Computed values

ordered Ge$_{0.625}$Si$_{0.375}$ (Pm, #6), (001) in-plane biaxial strain of +1.2% | MACE-MPA-0 (machine-learned potential) | lowest Γ-point phonon frequency excluding acoustic modes (imaginary reported as negative): 78.56 cm-1
Ga2AlN2As (Imm2) | PBEsol | lowest Γ-point phonon frequency excluding acoustic modes (imaginary reported as negative): 101.5 cm-1
HfN$_2$OTi (I4mm, #107), (110) in-plane biaxial strain of +1.6% | PBEsol | lowest Γ-point phonon frequency excluding acoustic modes (imaginary reported as negative): 171.8 cm-1
Ba2CaNbO6 (C2/m), -4.5% uniaxial strain along [100], other dimensions held | r2SCAN | lowest Γ-point phonon frequency excluding acoustic modes (imaginary reported as negative): -25.20 cm-1
SrLaPt2Ge6 (Amm2) | PET-OMat-S (machine-learned potential) | lowest Γ-point phonon frequency excluding acoustic modes (imaginary reported as negative): 69.19 cm-1
IrIn6 (P4/mmm), -1.5% biaxial strain in the (110) plane | PBEsol | lowest Γ-point phonon frequency excluding acoustic modes (imaginary reported as negative): 35.26 cm-1
AlSiCN (P3m1), +3% biaxial strain in the (11-20) plane | r2SCAN | lowest Γ-point phonon frequency excluding acoustic modes (imaginary reported as negative): 252.7 cm-1 | mean κ$_{lat}$ (T = 300 K): 201.9 W/(m K) | lattice thermal conductivity perpendicular to the c axis at 300 K: 227.8 W/(m K) | lattice thermal conductivity in the c direction at 300 K: 150.0 W/(m K) | average lattice thermal conductivity of the isotopically pure crystal at 300 K: 207.3 W/(m K)
Mo$_5$TaV$_2$ (I4/mmm, #139) | r2SCAN | lowest Γ-point phonon frequency excluding acoustic modes (imaginary reported as negative): 142.4 cm-1